DFT results

a collision-limit estimate on ωB97M(2)//PBE0-D3(BJ) predicts that the gas-phase reaction InMe3(NMe3) → InMe3 + NMe3 (remark: not checked against measurements) has a log10 of an upper bound on the high-pressure rate constant in s⁻¹ (200 °C) of 9.2, a log10 of an upper bound on the high-pressure rate constant in s⁻¹ (300 °C) of 10.7 and a log10 of an upper bound on the high-pressure rate constant in s⁻¹ (400 °C) of 11.8. a collision-limit estimate on ωB97M-V//PBE0-D3(BJ) predicts that the gas-phase reaction Ge(OH)4 → Ge(OH)3 + OH (remark: not checked against measurements) has a log10 of an upper bound on the high-pressure rate constant in s⁻¹ (200 °C) of -29.1, a log10 of an upper bound on the high-pressure rate constant in s⁻¹ (300 °C) of -20.8 and a log10 of an upper bound on the high-pressure rate constant in s⁻¹ (400 °C) of -14.9. a collision-limit estimate on ωB97M(2)//PBE0-D3(BJ) gives the gas-phase reaction Si(CF3)(OMe)3 → Si(CF3)(OMe)2 + OMe (remark: not checked against measurements) a log10 of an upper bound on the high-pressure rate constant in s⁻¹ (200 °C) of -37.1, a log10 of an upper bound on the high-pressure rate constant in s⁻¹ (300 °C) of -27.2 and a log10 of an upper bound on the high-pressure rate constant in s⁻¹ (400 °C) of -20.2. a collision-limit estimate on ωB97M(2)//PBE0-D3(BJ) gives the gas-phase reaction [Zn(vinyl)Cl]2 → 2 Zn(vinyl)Cl (remark: not checked against measurements) a log10 of an upper bound on the high-pressure rate constant in s⁻¹ (200 °C) of 10.2, a log10 of an upper bound on the high-pressure rate constant in s⁻¹ (300 °C) of 11.6 and a log10 of an upper bound on the high-pressure rate constant in s⁻¹ (400 °C) of 12.7. a collision-limit estimate on PBE0-D3(BJ) gives the gas-phase reaction Zn(nacnac)2 → Zn(nacnac) + nacnac (nacnac: N,N'-dimethyl-2,4-pentanediiminato) (remark: not checked against measurements) a log10 of an upper bound on the high-pressure rate constant in s⁻¹ (200 °C) of -22.0, a log10 of an upper bound on the high-pressure rate constant in s⁻¹ (300 °C) of -14.4 and a log10 of an upper bound on the high-pressure rate constant in s⁻¹ (400 °C) of -9.0. a collision-limit estimate on ωB97M(2)//PBE0-D3(BJ) predicts that the gas-phase reaction Mg(dmamp)2 → Mg(dmamp) + dmamp (dmamp: 1-dimethylamino-2-methyl-2-propoxo) (remark: not checked against measurements) has a log10 of an upper bound on the high-pressure rate constant in s⁻¹ (200 °C) of -32.0, a log10 of an upper bound on the high-pressure rate constant in s⁻¹ (300 °C) of -22.5 and a log10 of an upper bound on the high-pressure rate constant in s⁻¹ (400 °C) of -15.9. a collision-limit estimate on ωB97M(2)//PBE0-D3(BJ) gives the gas-phase reaction PdCp2 → PdCp + Cp (remark: not checked against measurements; a ground state's spin is unsure; a structure keeps a stray imaginary mode) a log10 of an upper bound on the high-pressure rate constant in s⁻¹ (200 °C) of -9.3, a log10 of an upper bound on the high-pressure rate constant in s⁻¹ (300 °C) of -4.2 and a log10 of an upper bound on the high-pressure rate constant in s⁻¹ (400 °C) of -0.6. a collision-limit estimate on r2SCAN-D4//PBE0-D3(BJ) gives the gas-phase reaction Hf(NMe2)3(NEt2) → Hf(NMe2)2(NEt2) + NMe2 (remark: not checked against measurements) a log10 of an upper bound on the high-pressure rate constant in s⁻¹ (200 °C) of -20.3, a log10 of an upper bound on the high-pressure rate constant in s⁻¹ (300 °C) of -13.2 and a log10 of an upper bound on the high-pressure rate constant in s⁻¹ (400 °C) of -8.3.